First-principles data

HfRuIrAl (#216) by LDA (remark: doubtful: the gap is so narrow that the bands may be crossed or inverted) → computed minimum direct band gap 0.094 eV
Ru3AgNi2 (P3m1) by PET-OMat-S (machine-learned potential) → average volume per atom 13.6 Å3/atom
Pb2O3 (#14), at 8 GPa by r²SCAN → computed minimum direct band gap 1.541 eV
ZrNi2As2 (#139) by LDA → density of states within about 0.2 eV of the Fermi energy 0.547 states/eV per atom
Ti4AuCu (P4/mmm) by r²SCAN → mass per unit volume 7.776 g/cm³, avg. NN distance rNN 2.756 Å, cell parameter a 2.964 Å, c lattice constant 10.98 Å, avg. NN distance at the Au site (8 neighbors) 2.856 Å
AlAgZn (#187) by HSE06 → average volume per atom 16.9 Å3/atom
Li2PbF6 (#162) by vdW-DF2 (remark: doubtful) → direction-averaged hole mass mh (harmonic mean) 6.207 m₀
SrLaPd2As2 (#12) by r²SCAN → density of states within about 0.4 eV of the Fermi energy 0.299 states/eV per atom
TaV2SiC4 (P3m1) by rSCAN → density of states within about 0.2 eV of the Fermi energy 0.586 states/eV per atom
AgCu3O2 (P2) by r²SCAN → mass per unit volume 6.542 g/cm³, avg. NN distance rNN 1.873 Å, cell parameter a 4.372 Å, lattice constant b 4.224 Å, c lattice constant 9.173 Å, β (conventional cell) 98.00 degrees
In2Al5As4Bi3 (#160) by PBEsol → C44 20.20 GPa, VRH Poisson's ratio 0.304, polycrystalline P-wave velocity 3.865 km s⁻¹, polycrystalline shear wave velocity 2.050 km s⁻¹, Debye temperature ΘD from the average sound velocity 224.6 K
ZrNbAl4 (#216) by SCAN+rVV10 → average volume per atom 16.5 Å3/atom
ZrNbO4F (#17) by PBEsol → average high-frequency dielectric constant 4.678, n_avg (long-wavelength limit, mean over directions) 2.163
AgCuGa2Te3S (#8) by HSE06 → computed bandgap energy 0.61 eV
Sc2SnS4 (C2/m) by r²SCAN → mean nearest-neighbour (NN) distance of sulfur for a coordination number of 4 2.673 Å
Sc4Se3SCl4 (#42), under biaxial strain of +2% in the (001) plane by r²SCAN+D3(BJ) (remark: without LO-TO splitting) → highest optical phonon frequency at Γ 319 cm⁻¹
Cu2ZrCl6 (#148) by PET-OMat-S+D3(BJ) (machine-learned potential) → bulk modulus B 22 GPa
KTlS2 (I4/mcm) by PBEsol → highest phonon frequency at q = 0 for the cell used in the calculation 298.1 cm⁻¹
Ba3HfZrSnO9 (P3m1) by MACE-MPA-0+D3(BJ) (machine-learned potential) → bulk modulus B 152 GPa
InAu5Al (#123) by r²SCAN → phonon-limited in-plane resistivity ρab at room temperature 12.92 micro-ohm cm, phonon-limited electrical resistivity ρc at room temperature 11.94 micro-ohm cm, electron-phonon coupling parameter 0.592, electronic mean free path at room temperature 8.636 nm
CsBaP (#129) by PET-OMat-S+D3(BJ) (machine-learned potential) → average volume per atom 42.6 Å3/atom
NbRh2Hg (#139) by PBEsol → frequency of the lowest Γ-point optical mode (negative values denote imaginary frequencies) 101.0 cm⁻¹
AgBr3 (#166) by r²SCAN → computed bandgap energy 0.49 eV
ordered In0.5Al0.5Se (#12) by LDA (remark: doubtful: it includes the strain energy of another functional's geometry) → enthalpy of formation -0.58 eV/atom